At the HISS level, a vacancy of Si next to interstitial H in alpha-quartz SiO2 (space group P3221) (net spin 1 μB at charge 0 and 0 μB at charge -1, in a metastable form at charge 0 and -1) (remark: such values missed their lab check) shows a lattice relaxation energy in charge state 0, starting from the relaxed structure of charge state -1 of 1.70 eV, a S (q = 0, from the q = -1 geometry) of 44, an effective phonon energy at charge 0, 0/-1 configuration coordinate of 33 meV, a lattice relaxation energy in charge state -1, starting from the relaxed structure of charge state 0 of 1.65 eV, a S (q = -1, from the q = 0 geometry) of 37 and an effective phonon energy at charge -1, 0/-1 configuration coordinate of 38 meV. At the DFT-r2SCAN level, an N vacancy near the interface of pseudomorphic Al0.5Ga0.5N on GaN(0001) (4.1 Å into the Al0.5Ga0.5N from interface 2, the N face, (000-1), of GaN against Al0.5Ga0.5N, at a site bonded to 2 Al + 2 Ga) (remark: one site in one model; one charge is only metastable; the same calculation in HSE06 missed its lab check) shows a (+3/+2) charge transition level above the VBM of GaN of -0.20 eV, a (+3/+1) charge transition level above the VBM of GaN of -0.20 eV, a (+2/+1) charge transition level above the VBM of GaN of -0.20 eV, a (+1/0) charge transition level above the VBM of GaN of 2.45 eV and a (0/-1) charge transition level above the VBM of GaN of 2.83 eV. According to HSE06 (relaxed in HSE06), substitutional N on the O site in amorphous In-Ga-O (In:Ga = 1:5) (averaged across sites) (remark: a learned potential made the glass; not checked against measurements, and a related check on crystals missed; the RPA puts such levels lower in energy) has a (+/-) thermodynamic transition level below the conduction band edge of 1.23 eV. According to DFT-r2SCAN, O at an interstitial site in amorphous In-Ga-Zn oxide (In:Ga:Zn = 2:1:2 at. ratio) (at a site where it rests at charge 0 as a peroxide ion, with O bonded to Zn at 2.10 Å, In at 2.20 Å, In at 2.23 Å, and O bonded to In at 2.30 Å, In at 2.41 Å, In at 2.44 Å) (remark: a learned potential made the glass; not checked against measurements, and a related check on crystals missed; a single hole may be bound too weakly; one site in one model) has an effective U of the defect of -0.26 eV. According to RPBE//rev-vdW-DF2, the reaction Co(acac)3(g) + 2 SiHCl3(g) + 21/2 H2(g) → CoSi2(s) + 2 CH3CCH(g) + 9/2 C2H4(g) + 6 HCl(g) + 6 H2O(g) (acac: acetylacetonate) (remark: this method missed its lab check, putting depositions too far uphill) has a ΔE_elec of reaction of 4.73 eV, a ΔG_rxn (200 °C, each gas at 1 bar) of 0.58 eV, a ΔG_rxn (300 °C, each gas at 1 bar) of -0.46 eV and a ΔG_rxn (400 °C, each gas at 1 bar) of -1.45 eV. According to HSE06-D3(BJ) on r2SCAN+rVV10 geometries, a bilayer of WSiGeN4 (N-Ge-N-W-N-Si-N from the bottom) on WSiGeN4 (N-Si-N-W-N-Ge-N from the bottom) midway between AbBcBbA BaAcAaB and AbBcBbA CbBaBbC stacking (sites labeled bottom to top, uppercase for anions and lowercase for cations) (remark: not checked against measurements; sensitive to the layer spacing, which this method didn't relax) has a stacking energy relative to AbBcBbA BaAcAaB of 46.09 meV per unit cell. At the LDA on r2SCAN+rVV10 geometries level, a short-circuited metal-insulator-metal stack (metal: V(111), insulator: wurtzite AlN(0001)) (thickness 8 cation planes, bcc-V strained in plane to the ferroelectric, atomically sharp interfaces, monodomain) (remark: not checked against measurements; an electrode reconstructed) shows an out-of-plane electric field Ez inside the film (negative if antiparallel to P) of -1.7 MV/cm. According to rev-vdW-DF2, SiH3CH3 adsorbed on silicon-terminated IrSi(011) (lattice axes b < a < c) with a precoverage of 5.1 F per nm² (periodic surface cell of 1.57 square nanometres) (remark: it may split as it lands) has a minimum adsorbate–surface H–Ir distance of 1.85 Å, a d(C–H) in the adsorbate of 1.10 Å, a d(C–Si) in the adsorbate of 1.86 Å and a longest Si-H bond length in the adsorbate of 1.59 Å. According to DFT (LDA), wurtzite AlN with Zn on 8.33% of the cation sites and Ti on 8.33% of the cation sites ((0001) film at -2% biaxial strain, one quasi-random Al40Zn4Ti4N48 cell, lowest unconstrained path found for polarization reversal in 48 formula units) (remark: not checked against measurements) has an activation barrier for ferroelectric switching of 92.8 meV per formula unit. At the transition-state theory on rev-vdW-DF2//r2SCAN+rVV10 level, the reaction Si-H* + InMe3 → Si-InMe2* + CH4 (ligand exchange on a hydrogen-ended surface) on H/Si(110) at a coverage of one H on each first-layer Si (computational cell spanning 1.25 nm^2) (remark: not checked against measurements) shows a common logarithm of the rate coefficient in s⁻¹ for reaction from the adsorbed state at T = 300 °C of 2.3 and a common logarithm of the rate coefficient in s⁻¹ for reaction from the adsorbed state at T = 400 °C of 3.8. According to rev-vdW-DF2, CO(ads) on (Al,Rh)-terminated RhAl(110) with Al(CH3)(ads) already present at 5.9 nm⁻² (periodic surface cell of 1.01 square nanometres) (remark: this method missed its lab check on clean surfaces; the layer rearranges into a higher form than its reference, and a lower one may exist) has a chemisorption or physisorption energy (negative if bound) of -1.01 eV and an adsorption energy penalty vs. the clean surface (positive = weaker binding) of 0.88 eV. At the PBEsol on HSE06 geometries level, N_O–Li_Mg in B1 MgO (charge 0, spin 1, about C2v symmetry, nucleus: Mg with 5 O at 2.03 to 2.12 Å and 1 N at 2.19 Å, 2.19 Å from the atom with the most spin, mean of 4 alike) shows a N↑ − N↓ in the atom's Voronoi cell of 0.007 electrons. According to RPBE//r2SCAN+rVV10, the reaction Ga(CH3)3(g) → Ga(CH3)2* + CH3* (dissociative adsorption; Ga(CH3)2 goes to the N atom and CH3 to the Sc atom) at two bonded surface atoms (bare Sc and bare N) on bare GaN(10-10) (1.32 nm² simulation cell) (remark: not checked against measurements) has an adsorption energy prior to reaction, negative for binding of -0.88 eV. According to rev-vdW-DF2, free-standing phosphorene monolayer with Ni at one P site (remark: such values missed their lab check) has a (0/-) thermodynamic transition level above the valence band edge of 0.57 eV, a (0/-) thermodynamic transition level below the conduction band edge of 0.21 eV and a vacuum-referenced (0/-1) charge transition level of -4.58 eV. According to RPBE, P on Ta's site in rock-salt TaC (space group Fm-3m) (remark: not checked against measurements) has a V_rel of -3.1 Å³, a rate of change of formation energy with (001) in-plane biaxial tensile strain of 99 meV/% and a strain coefficient of the formation energy for uniaxial stress along [100], tension positive of 42 meV/%. According to DFT-PBEsol, an adsorbed Bi_2 cluster on the clean (001) surface of C54-type TiSi2 (lowest-energy motif found, surface reactions not excluded) (remark: the same calculation in r2SCAN+rVV10 missed its lab check; it reacts with the surface, and a lower structure may well be missing; the thin slab distorts; the surface is metastable, as it has a lower form) has an average adatom–adatom binding energy per atom of the cluster, isolated-adatom reference (positive = attractive) of -0.35 eV and a per-atom atomization energy of the supported cluster, to free atoms and the bare surface of 3.59 eV. At the RPBE ΔSCF on r2SCAN+rVV10 geometries level, a surface W atom (bonded to H and 10 W, and to C of the adsorbate; level with the adsorbate-free surface's top heavy atom) beside intact adsorbed Hf(NEtMe)4 on adsorbate-free W(110) (surface concentration Γ = 0.67 nm⁻²) (remark: its lab check passed, but had no case like this) shows an EB(W 4f7/2) (EF = 0, calibrated to one experimental line) of 31.17 eV and a W 4f7/2 binding energy shift relative to the substrate peak of -0.22 eV. According to RPBE//rev-vdW-DF2, the step Ru(acac)2(CO)2* → Ru(acac)(CO)2* + acac* on an Ru(0001) slab carrying 23.9 preadsorbed B per nm² (1.59 nm² cell, acac: acetylacetonate) (remark: the surface itself rearranges; the search may have missed a lower arrangement of the layer; only an estimate, as no saddle converged; the clean surface's value is doubtful; it binds differently on the clean surface) has a transition-state energy relative to that on the clean surface, both referenced to the gas phase of 1.22 eV. At the DFT-HSE06 level, V_O defect in the interface region of HfO2 on Si(001) (1.0 Å into the amorphous HfO2 from interface 2, the lower (001) face of Si against HfO2, total charge 0, reaction: the O vacancy + H2 → 2 H on its cations) (remark: one path at one site in one model; the H2 is bound to the site; may include a change elsewhere in the stack; not checked against measurements) shows an EIS − E(site⁰) − E(H2, gas) of 0.68 eV, an apparent reaction barrier measured from the isolated neutral site and gaseous H2 of 0.76 eV and a final-state energy relative to the isolated neutral site and gas-phase H2 of -0.59 eV. According to BEEF-vdW on rev-vdW-DF2 geometries, an ordered monolayer of the amine C18H39N (R-NH2 → RNH2*, R = octadecyl) on bare Ti(0001) substrate (grafting density 4.49 molecules/nm², 1 per simulation cell) (remark: not checked against measurements; r2SCAN+rVV10's magnetism here may be an artefact; without spin, though the layer may be magnetic) has a monolayer formation energy per molecule from the uncoated substrate and the vapor (negative values favorable) of -1.94 eV. At the r2SCAN molecular dynamics level, a recoiling P atom in InP (space group F-43m) (bonded to 4 In, 144-atom cell at 0 K, kicked about 3° off [111], 68° from pointing at a bonded neighbour, on a line that passes 2.2 Å from the In atom 4.4 Å ahead, one trajectory after a recoil of 9.09 eV) shows a displacement of the primary knock-on atom from its lattice site at 39.33 fs of 2.43 Å, a displacement of the primary knock-on atom from its lattice site at 62.14 fs of 3.06 Å, a displacement of the primary knock-on atom from its lattice site at 88.23 fs of 3.41 Å, a displacement of the primary knock-on atom from its lattice site at 129.97 fs of 3.73 Å, a displacement of the primary knock-on atom from its lattice site at 192.58 fs of 3.82 Å and a displacement of the primary knock-on atom from its lattice site at 291.71 fs of 2.99 Å. According to rev-vdW-DF2 on r2SCAN+rVV10 geometries, one Xe atom in GeS2 in the amorphous state (at the minimum-energy site of one simulation cell, centre 3.71 Å from the closest atom of the guest-free glass, closest contact Xe···S = 3.74 Å) (remark: not checked against measurements; a learned potential made the glass) has an incorporation energy E_inc (free-gas reference, negative means bound) of -0.44 eV. According to PBE0-D3(BJ) on r2SCAN+rVV10 geometries, the reaction Hf-O + H2 → Hf-H + H-O of one molecule with one Hf-O bond in amorphous La2Hf2O7 (at one 1.98 Å bond picked for a low transition state, with the attacked Hf bonded to 6 O, and the leaving O to 1 Hf and 2 La at angles of 106° and 128° to the bond) (remark: a learned potential made the glass; the attacked bond doesn't fully break) has a calculated Eg(Γ) at the transition state of 5.36 eV and a calculated supercell band gap at Γ in the product state of 5.83 eV. According to PBEsol on HSE06 geometries, Sc_Ga–Ca_Ga in alpha-GaN (charge 0, spin 1/2, about C1 symmetry, nucleus: Sc with 4 N at 2.01 to 2.08 Å, part of the defect, 4.9 Å from the atom with the most spin) (remark: not checked against measurements) has a ⁴⁵Sc quadrupolar coupling constant CQ of 9.04 MHz.